1. BaBiHMg (P3m1, trigonal), (11-20)-oriented surface, 4.8-Å-thick slab: DFT (r2SCAN) surface energy per unit area 0.62 J m-2
2. AuCa<sub>2</sub>Pt (Amm2, orthorhombic), (010)-oriented surface, 7.8-Å-thick slab: hybrid DFT (HSE06) (remark: doubtful: it includes the strain energy of another functional's geometry) surface energy per unit area 0.86 J m-2